Calculated properties

crystal	symmetry	case	theory	remark	result
Nb3WV2C6	Pm, No. 6	-	HSE06	-	electronic DOS in a window of about ±0.4 eV centered on the Fermi energy 0.339 states/eV per atom
TaNbMoP3	Amm2, No. 38	neutral molybdenum-on-tantalum antisite defect (MoTa), 30-atom simulation cell	mBEEF	-	electronic DOS in a window of about ±0.4 eV centered on the Fermi energy 0.333 states/eV per atom
ZrRuSi	Cc, No. 9	neutral ruthenium-on-zirconium antisite defect (RuZr) (11-fold site), 36-atom simulation cell	r²SCAN+SOC	doubtful: the average over energy may be far from the value at the Fermi level itself, and can even change the other way	electronic DOS in a window of about ±0.4 eV centered on the Fermi energy 0.411 states/eV per atom
CsCl-type TiRu	-	rhodium at the titanium position (RhTi), 1 in every 16 substituted	HLE17	doubtful: the average over energy may be far from the value at the Fermi level itself, and can even change the other way	electronic DOS in a window of about ±0.4 eV centered on the Fermi energy 0.582 states/eV per atom
Mg3AgZn8	P3m1, No. 156	neutral magnesium vacancy defect (VMg) (next to 4 Mg and 12 Zn), 36-atom simulation cell	BEEF-vdW	-	electronic DOS in a window of about ±0.4 eV centered on the Fermi energy 0.271 states/eV per atom
Sr3Ti2AlO9	P-3m1, No. 164	neutral oxygen vacancy defect (VO) (next to 1 Al and 1 Ti), 45-atom simulation cell	WC	-	electronic DOS in a window of about ±0.4 eV centered on the Fermi energy 0.252 states/eV per atom
Li3LaNb4O12	Im-3, No. 204	bismuth at the niobium position (BiNb), 1 in every 8 substituted	HSE06	-	electronic DOS in a window of about ±0.4 eV centered on the Fermi energy 0.087 states/eV per atom
ordered Sr4As0.5P2.5	I-4, No. 82	-	MGGAC	-	electronic DOS in a window of about ±0.4 eV centered on the Fermi energy 0.873 states/eV per atom
Ta3Si5C8	P3m1, No. 156	nitrogen at the carbon position (NC) (site 3 of 8), doped with 3.12% nitrogen	PBEsol	-	electronic DOS in a window of about ±0.4 eV centered on the Fermi energy 0.314 states/eV per atom
Ti4AgIn3	Fmmm, No. 69	aluminum at the indium position (AlIn) (next to 4 Ag and 8 Ti), 1 in every 12 substituted	r2SCAN	-	electronic DOS in a window of about ±0.4 eV centered on the Fermi energy 0.962 states/eV per atom
HfZrCS	P-6m2, No. 187	phosphorus at the sulfur position (PS) (next to 6 Hf), 1 in every 8 substituted	LDA	-	electronic DOS in a window of about ±0.4 eV centered on the Fermi energy 0.206 states/eV per atom
ZrTaIr6	P4/mmm, No. 123	-	r2SCAN	-	electronic DOS in a window of about ±0.4 eV centered on the Fermi energy 0.508 states/eV per atom
Hf2RhAl3	R-3m, No. 166	germanium at the aluminum position (GeAl), doped with 16.7% germanium	HSE03	-	electronic DOS in a window of about ±0.4 eV centered on the Fermi energy 0.561 states/eV per atom
ZrNb2C3	Immm, No. 71	-	HSE06	-	electronic DOS in a window of about ±0.4 eV centered on the Fermi energy 0.257 states/eV per atom
Ag12Ga3Sn	P4/mmm, No. 123	lead at the gallium position (PbGa) (site 2 of 2), 1 in every 6 substituted	HSE06	doubtful: it relaxed to a cell whose proportions differ from the given one's by over 8%	electronic DOS in a window of about ±0.4 eV centered on the Fermi energy 0.242 states/eV per atom
ordered MoReS2.5Te1.5	Pm, No. 6	neutral tellurium vacancy defect (VTe) (site 1 of 3), 48-atom simulation cell	r2SCAN	doubtful: the cells may differ in a second way, such as a distortion that only some of them made, so their differences needn't come from the stated change	electronic DOS in a window of about ±0.4 eV centered on the Fermi energy 0.348 states/eV per atom
ordered InSn0.5Ge0.5Te2	P2/m, No. 10	neutral tin-on-germanium antisite defect (SnGe), 32-atom simulation cell	HISS	-	electronic DOS in a window of about ±0.4 eV centered on the Fermi energy 0.336 states/eV per atom
NbWSe3Te	P3m1, No. 156	bromine at the tellurium position (BrTe) (site 2 of 2), 1 in every 6 substituted	rVV10	-	electronic DOS in a window of about ±0.4 eV centered on the Fermi energy 0.466 states/eV per atom
Ca2YCu4Ge4	C2/m	Sr substituting for Ca, 1 in 6	WC	-	electronic DOS in a window of about ±0.4 eV centered on the Fermi energy 0.424 states/eV per atom
Ti2RuNi2Al5	P4/mmm, No. 123	cadmium at the aluminum position (CdAl) (13-fold site), 1 in every 20 substituted	r2SCAN	-	electronic DOS in a window of about ±0.4 eV centered on the Fermi energy 0.584 states/eV per atom
Y2Ni4ZnAs3	P-4m2, No. 115	neutral arsenic vacancy defect (VAs) (4-fold site), 30-atom simulation cell	r2SCAN	-	electronic DOS in a window of about ±0.4 eV centered on the Fermi energy 0.602 states/eV per atom
Ba2Pt3AgSn4	P-4m2, No. 115	-	AM05	-	electronic DOS in a window of about ±0.4 eV centered on the Fermi energy 0.503 states/eV per atom
In2AlN2As	P3m1, No. 156	neutral nitrogen vacancy defect (VN) (next to 4 In), 24-atom simulation cell	r2SCAN	-	electronic DOS in a window of about ±0.4 eV centered on the Fermi energy 0.156 states/eV per atom
ZrTi2MoN2	P2/m	C substituting for N (next to 4 Ti and 2 Zr), 1 in 8	r2SCAN	-	electronic DOS in a window of about ±0.4 eV centered on the Fermi energy 0.496 states/eV per atom
MnFeCo2Ni4	P4/mmm, No. 123	ruthenium at the cobalt position (RuCo) (next to 4 Mn and 8 Ni), 1 in every 8 substituted	PBEsol	-	electronic DOS in a window of about ±0.4 eV centered on the Fermi energy 1.079 states/eV per atom; degree of spin polarisation around E_F -7.32 %; largest atomic spin magnetic moment 2.728 Bohr magnetons
Au5SiSb	P4/mmm	neutral N interstitial, 28-atom cell	r2SCAN	-	electronic DOS in a window of about ±0.4 eV centered on the Fermi energy 0.283 states/eV per atom
hexagonal YSi2	-	magnesium at the silicon position (MgSi), 1 in every 16 substituted	WC	-	electronic DOS in a window of about ±0.4 eV centered on the Fermi energy 0.475 states/eV per atom
Ti2TaAl9	Fmmm, No. 69	neutral titanium vacancy defect (VTi), 36-atom simulation cell	HSE06	-	electronic DOS in a window of about ±0.4 eV centered on the Fermi energy 0.243 states/eV per atom
YPd2Ga	Pnma	-	HSE06	-	electronic DOS in a window of about ±0.4 eV centered on the Fermi energy 0.423 states/eV per atom
Ti4FeRh	P4/mmm	-	r2SCAN	-	electronic DOS in a window of about ±0.4 eV centered on the Fermi energy 0.877 states/eV per atom
Ta2Nb4CN5	C2/m, No. 12	neutral niobium vacancy defect (VNb) (next to 6 N), 36-atom simulation cell	r²SCAN+SOC	-	electronic DOS in a window of about ±0.4 eV centered on the Fermi energy 0.279 states/eV per atom
VPt9Pd2	P4/mmm, No. 123	gold at the platinum position (Au_Pt) (site 4 of 4), 1 in every 36 substituted	r2SCAN	-	electronic DOS in a window of about ±0.4 eV centered on the Fermi energy 1.212 states/eV per atom; degree of spin polarisation around E_F 16.03 %; largest atomic spin magnetic moment 1.524 Bohr magnetons